r²SCAN+rVV10 gives Ti2TeS6 (space group C2/m) a DOS-weighted average of E − E_VBM over occupied S 3p states of -3.06 eV.

r²SCAN+rVV10 gives K2CeMgS4 (space group P2/m) a DOS-weighted average of E − E_VBM over occupied S 3p states of -1.23 eV.

r²SCAN+rVV10 gives K3SbBr6 (space group P2_1/c) a DOS-weighted average of E − E_VBM over occupied Br 4p states of -1.66 eV.

r²SCAN+rVV10 predicts that K3Sr2NpS6 (space group C2/m) has a DOS-weighted average of E − E_VBM over occupied S 3p states of -1.57 eV.

r²SCAN+rVV10 predicts that Cs3Sc2CrSe6 (space group C2/m) has a DOS-weighted average of E − E_VBM over occupied Se 4p states of -2.01 eV.

r²SCAN+rVV10 predicts that RbTlSn2Br6 (space group C2/c) has a DOS-weighted average of E − E_VBM over occupied Sn 5s states of -4.94 eV, a Sn 5p electron count per atom (filled states) of 1.6, a Br 4p electron count per atom (filled states) of 5.4 and a DOS-weighted average of E − E_VBM over occupied Br 4p states of -1.97 eV.

r²SCAN+rVV10 gives Ba2ScAlTe5 (space group Cmc2_1) a DOS-weighted average of E − E_VBM over occupied Te 5s states of -10.31 eV, a Te 5p electron count per atom (filled states) of 4.9 and a DOS-weighted average of E − E_VBM over occupied Te 5p states of -1.82 eV.

r²SCAN+rVV10 gives Ba3ThTe7 (space group Imm2) a DOS-weighted average of E − E_VBM over occupied Te 5s states of -10.18 eV, a Te 5p electron count per atom (filled states) of 4.7 and a DOS-weighted average of E − E_VBM over occupied Te 5p states of -1.78 eV.

r²SCAN+rVV10 gives Tl2YAcS4 (space group P2/m) a DOS-weighted average of E − E_VBM over occupied Ac 5f states of -3.19 eV, a S 3p electron count per atom (filled states) of 4.7 and a DOS-weighted average of E − E_VBM over occupied S 3p states of -2.26 eV.

r²SCAN+rVV10 gives LaHCl2 (space group R3m) a DOS-weighted average of E − E_VBM over occupied Cl 3p states of -1.68 eV.

r²SCAN+rVV10 gives Cs2RbAcBr6 (space group P2_1/c) a DOS-weighted average of E − E_VBM over occupied Ac 5f states of -0.38 eV, a Br 4p electron count per atom (filled states) of 5.6 and a DOS-weighted average of E − E_VBM over occupied Br 4p states of -0.56 eV.

r²SCAN+rVV10 predicts that Na3La2ScTe6 (space group C2/m) has a DOS-weighted average of E − E_VBM over occupied Te 5s states of -9.98 eV, a Te 5p electron count per atom (filled states) of 4.8 and a DOS-weighted average of E − E_VBM over occupied Te 5p states of -1.57 eV.

r²SCAN+rVV10 gives PbHCl3 (space group P-1) a DOS-weighted average of E − E_VBM over occupied Cl 3p states of -1.79 eV.

r²SCAN+rVV10 gives RbAc5Te8 (space group I-4) a DOS-weighted average of E − E_VBM over occupied Te 5s states of -10.03 eV, a Te 5p electron count per atom (filled states) of 4.5 and a DOS-weighted average of E − E_VBM over occupied Te 5p states of -1.68 eV.

r²SCAN+rVV10 gives C8H10Cl3PTi (space group P-1) a DOS-weighted average of E − E_VBM over occupied Cl 3p states of -2.47 eV.

r²SCAN gives KY2CuS4 (space group Cmcm) a DOS-weighted average of E − E_VBM over occupied S 3p states of -2.97 eV.

r²SCAN+rVV10 gives LaCu3Te3 (space group R-3) a DOS-weighted average of E − E_VBM over occupied Te 5s states of -11.80 eV, a Te 5p electron count per atom (filled states) of 4.6 and a DOS-weighted average of E − E_VBM over occupied Te 5p states of -3.44 eV.

r²SCAN+rVV10 predicts that K2CaPbCl6 (space group P2_1/c) has a DOS-weighted average of E − E_VBM over occupied Cl 3p states of -1.52 eV.

r²SCAN+rVV10 predicts that AcIBr2 (space group Cmcm) has a DOS-weighted average of E − E_VBM over occupied Br 4p states of -2.27 eV.

r²SCAN+rVV10 gives Tl2CuSnBr5 (space group Cmc21) a DOS-weighted average of E − E_VBM over occupied Sn 5s states of -6.01 eV, a Sn 5p electron count per atom (filled states) of 1.5, a Br 4p electron count per atom (filled states) of 5.4 and a DOS-weighted average of E − E_VBM over occupied Br 4p states of -3.34 eV.

r²SCAN+rVV10 predicts that AgBiGe2Se6 (space group C2/c) has a DOS-weighted average of E − E_VBM over occupied Ge 4s states of -9.95 eV, a Ge 4p electron count per atom (filled states) of 2.2, a Se 4p electron count per atom (filled states) of 4.5 and a DOS-weighted average of E − E_VBM over occupied Se 4p states of -2.74 eV.

r²SCAN+rVV10 gives TlBrCl4 (space group C2/c) a DOS-weighted average of E − E_VBM over occupied Cl 3p states of -2.02 eV.

r²SCAN+rVV10 predicts that MgTlBi (space group Pnma) has a DOS-weighted average of E − E_VBM over occupied Bi 6p states of -1.93 eV.

r²SCAN+rVV10 predicts that CsTlPb2Cl6 (space group Amm2) has a DOS-weighted average of E − E_VBM over occupied Pb 6s states of -6.59 eV, a Pb 6p electron count per atom (filled states) of 1.3, a Cl 3p electron count per atom (filled states) of 5.5 and a DOS-weighted average of E − E_VBM over occupied Cl 3p states of -2.56 eV.